Calculated properties

rhombohedral AsOYZn in R$\bar{3}$m, No. 166 | r2SCAN | electron occupation of the 4p subshell per arsenic atom 4.5 | occupied As 4p band center relative to the valence band maximum -3.12 eV | electron occupation of the 2p subshell per oxygen atom 4.9 | occupied O 2p band center relative to the valence band maximum -4.75 eV
CaEuH2Br2 in P4mm | r2SCAN | mean atomic volume 20 Å3/atom
monoclinic GaNbO$_{12}$P$_2$S in Cc, No. 9 | r2SCAN | absolute value of eQV_zz/h at the niobium nucleus 48.7 MHz | highest pure quadrupole resonance frequency of niobium 7.79 MHz | main component V$_{zz}$ of the EFG tensor at S -2.59 ×10²¹ V/m² | S quadrupolar asymmetry parameter η$_Q$ 0.45 | absolute value of eQV_zz/h at the sulfur nucleus 4.34 MHz | highest pure quadrupole resonance frequency of sulfur 2.24 MHz
chalcopyrite-type LiN$_2$P | r2SCAN | shear elastic modulus 107 GPa | Young's modulus 258 GPa | Poisson's ratio 0.20 | ρ 2.95 g/cm3 | inverse volume compressibility 145 GPa | universal elastic anisotropy (A$_U$) 1.5